First-principles data

When CdZnTe2 in R3m is calculated with r2SCAN and r2SCAN+rVV10, the highest polar longitudinal optical phonon frequency is 195 1/cm. When CaMgO2 in Pmmn is calculated with DFT-r2SCAN, the highest polar longitudinal optical phonon frequency is 656 1/cm. We ran DFT-r2SCAN on SrCaCr2O8 in I-4m2 and found that its highest polar longitudinal optical phonon frequency is 1022 1/cm. When monoclinic Pb3TiO5 in No. 4 is calculated with DFT-r2SCAN, the highest polar longitudinal optical phonon frequency is 777 1/cm.